HSE06 run on polar orthorhombic (Pca21) Hf0.25Zr0.75O2 with Mg on 6.25% of the cation sites and compensating vacancies on 3.12% of the O sites, stress-free, one quasi-random Zr23Hf7Mg2O62 cell, single domain, axis 1 the long one and 3 along the polarization as counted from fluorite (remark: not checked against measurements) finished: C11 = 333 GPa, C22 = 387 GPa, C33 = 396 GPa, C23 = 129 GPa, C13 = 97 GPa, C12 = 129 GPa
PBEsol run on Pca2₁ Hf₀.₅Zr₀.₅O₂ with 12.5% Eu on cation sites, compensated by vacancies on 3.12% of O sites, fully relaxed, one Hf₁₄Zr₁₄Eu₄O₆₂ special quasirandom structure (SQS), single-domain, x_1 along the long axis and x_3 along P, with P referenced to fluorite (remark: not checked against measurements) finished: C11 = 313 GPa, C22 = 359 GPa, C33 = 362 GPa, C23 = 129 GPa, C13 = 113 GPa, C12 = 139 GPa
r²SCAN run on polar orthorhombic HfO₂ (space group Pca2_1) with 6.25% of the cations replaced by Si and 6.25% by Ti, fully relaxed, one Hf₂₈Si₂Ti₂O₆₄ special quasirandom structure (SQS), single-domain, x_1 along the long axis and x_3 along P, with P referenced to fluorite (remark: not checked against measurements; the polar phase is strongly distorted) finished: C11 = 200 GPa, C22 = 392 GPa, C33 = 343 GPa, C23 = 145 GPa, C13 = 31 GPa, C12 = 120 GPa
r2SCAN+rVV10 run on polar orthorhombic Hf₀.₅Zr₀.₅O₂ (space group Pca2_1) with 6.25% of the cations replaced by Al and 6.25% by Ta, film orientation (001), biaxial strain 0%, alloy model: one Hf₁₄Zr₁₄Al₂Ta₂O₆₄ SQS, domain state: single, tensor axes: 1 = long axis, 3 = P direction from the fluorite reference (remark: not checked against measurements) finished: C11 = 340 GPa, C22 = 392 GPa, C33 = 392 GPa, C23 = 131 GPa, C13 = 98 GPa, C12 = 128 GPa
r²SCAN run on polar orthorhombic ZrO₂ (space group Pca2_1) with 3.12% of the cations replaced by Ca and 3.12% by W, fully relaxed, one Zr₃₀CaWO₆₄ special quasirandom structure (SQS), single-domain, x_1 along the long axis and x_3 along P, with P referenced to fluorite (remark: not checked against measurements) finished: C11 = 309 GPa, C22 = 369 GPa, C33 = 362 GPa, C23 = 118 GPa, C13 = 86 GPa, C12 = 116 GPa
HSE06 run on polar Pca2₁ phase of ZrO₂ with 6.25 cat.% La and Cl on 3.12% of anion sites, fully relaxed, one Zr₃₀La₂O₆₂Cl₂ special quasirandom structure (SQS), single-domain, x_1 along the long axis and x_3 along P, with P referenced to fluorite (remark: not checked against measurements) finished: C11 = 297 GPa, C22 = 353 GPa, C33 = 344 GPa, C23 = 112 GPa, C13 = 78 GPa, C12 = 116 GPa
r2SCAN+rVV10 run on polar Pca2₁ phase of Hf₀.₅Zr₀.₅O₂ with 3.12 cat.% Sc and F on 1.56% of anion sites, fully relaxed, one Zr₁₆Hf₁₅ScO₆₃F special quasirandom structure (SQS), single-domain, x_1 along the long axis and x_3 along P, with P referenced to fluorite (remark: not checked against measurements) finished: C11 = 392 GPa, C22 = 399 GPa, C33 = 389 GPa, C23 = 130 GPa, C13 = 114 GPa, C12 = 152 GPa
r²SCAN run on polar orthorhombic (Pca21) Hf0.5Zr0.5O2 with Sr on 3.12% of the cation sites and W on 3.12% of the cation sites, stress-free, one quasi-random Hf15Zr15SrWO64 cell, single domain, axis 1 the long one and 3 along the polarization as counted from fluorite (remark: not checked against measurements) finished: C11 = 301 GPa, C22 = 379 GPa, C33 = 368 GPa, C23 = 122 GPa, C13 = 85 GPa, C12 = 116 GPa
PBEsol run on Pca2₁ Hf₀.₂₅Zr₀.₇₅O₂ with 6.25% Gd on cation sites, compensated by vacancies on 1.56% of O sites, fully relaxed, one Zr₂₃Hf₇Gd₂O₆₃ special quasirandom structure (SQS), single-domain, x_1 along the long axis and x_3 along P, with P referenced to fluorite (remark: not checked against measurements) finished: C11 = 351 GPa, C22 = 361 GPa, C33 = 356 GPa, C23 = 122 GPa, C13 = 113 GPa, C12 = 143 GPa
HSE06 run on Pca21 HfO₂ with S replacing 3.12% of the anions, 0 GPa, relaxed Hf₃₂O₆₂S₂ supercell, single domain, 1-axis on the long axis, 3-axis on the polarization vector as defined from cubic fluorite (remark: not checked against measurements) finished: C11 = 375 GPa, C22 = 389 GPa, C33 = 375 GPa, C23 = 127 GPa, C13 = 103 GPa, C12 = 149 GPa
LDA run on polar orthorhombic HfO₂ (space group Pca2_1) with 6.25% of the cations replaced by Y and 6.25% by P, fully relaxed, one Hf₂₈Y₂P₂O₆₄ special quasirandom structure (SQS), single-domain, x_1 along the long axis and x_3 along P, with P referenced to fluorite (remark: not checked against measurements) finished: C11 = 314 GPa, C22 = 334 GPa, C33 = 359 GPa, C23 = 119 GPa, C13 = 122 GPa, C12 = 127 GPa
r²SCAN run on wurtzite ZnO with In on 8.33% of the cation sites and compensating vacancies on 4.17% of the cation sites, stress-free, one quasi-random Zn42In4O48 cell, single domain (remark: not checked against measurements) finished: C11 = 182 GPa, C12 = 113 GPa, C13 = 92 GPa, C33 = 146 GPa, C44 = 36 GPa